Computed values

Compound  Symmetry  Case  Functional  N(E) within ~0.2 eV of E$_F$ [states/eV per atom]
V$_2$CO  I4$_1$/amd  on the lattice of Ti2CO  r2SCAN  0.956
Ti2SnSe6  P-3m1  -  r2SCAN+rVV10+SOC  0.151